Simulation summary

Calculations on the (11-21) surface of LiEu4(CN2)3I3 (P63/mmc) (ending in N over C (out of LiC3) and N, from the bulk band edges) with hybrid DFT (HSE06) yield an electron affinity (EA) of 2.21 eV.
Calculations on a (010) slab of calcium magnesium arsenide Ca2Mg2As3 (C2/m, #12) (Ca2Mg2As3-terminated, with Ca2Mg2As3 beneath, from the bulk band edges) with hybrid DFT (HSE06) yield an electron affinity (EA) of 3.20 eV.
Calculations on a (100) slab of magnesium cadmium telluride MgCdTe2 (Pmn21, #31) (MgCdTe2-terminated, with MgCdTe2 beneath, from the bulk band edges) with hybrid DFT (HSE06) yield an electron affinity (EA) of 3.61 eV.
With hybrid DFT (HSE06), we obtain for a (101) slab of copper indium aluminum sulfide Cu2InAlS4 (I-4, #82) (Cu-terminated, with S beneath, from the bulk band edges) an electron affinity (EA) of 4.02 eV.